With vdW-DF-cx, we obtain for substitutional aluminum on the zinc site (site 5 of 5) in Cd$_3$Zn$_5$O$_8$ in #156 (1 of 15 replaced) (remark: doubtful: it includes the strain energy of another functional's geometry) an energy of substitution of -3.13 eV.
Calculations on substitutional bromine on the tellurium site in Y$_{10}$In$_3$Te$_3$ in #189 (1 of 6 replaced) with r²SCAN yield an energy of substitution of 1.14 eV.
Calculations on substitutional molybdenum on the titanium site in ZrTi$_2$V$_3$C$_6$ in #12 (1 of 4 replaced) with SevenNet-l3i5 (machine-learned potential) yield an energy of substitution of 1.80 eV.
Calculations on substitutional lithium on the silver site (site 1 of 2) in Ag$_4$Al$_5$ in #2 (1 of 16 replaced) with GGA-PBEsol yield an energy of substitution of -0.31 eV.